Formula	System	Functional	Remark	Net s spin on the atom (in its PAW sphere) [electrons]	Net p spin on the atom (in its PAW sphere) [electrons]
amorphous InGaZnO₄ cooled from the melt at 3 K/ps	O atom (neighbours Ga at 1.81 Å (which has 3 O), Zn at 1.89 Å (4 O), In at 2.16 Å (6 O); 2.97 Å from the defect) at an O vacancy (charge +1; the missing O was bonded to 1 In, 1 Ga and 2 Zn; nearest metals Ga at 1.8 Å, Zn at 2.1 Å, Zn at 2.5 Å, In at 2.6 Å and Ga at 3.5 Å)	HSE06 on r²SCAN geometries	a learned potential made the glass; it may ionize in a larger cell; this form is never the stable one in HSE06	0.005	0.042